Computed values

trigonal Au2Pt7 (0001) (space group P-31m), 13.7 Å thick; PET-MAD-S 1.6 (machine-learned potential); surface energy γ: 1.5 J/m^2
tetragonal PtTl2Cl4Br2 (101) (space group I4/mmm), 22.8 Å thick; r2SCAN+SOC (remark: doubtful: it includes the strain energy of another functional's geometry); surface energy γ: 0.1 J/m^2
orthorhombic AlNbHf2 (010) (space group Cmcm), 9.9 Å thick; PBEsol; surface energy γ: 2.2 J/m^2
L12 GaPu3 (311), 5.4 Å thick; PBEsol+SOC (remark: not the ground state); surface energy γ: 1.5 J/m^2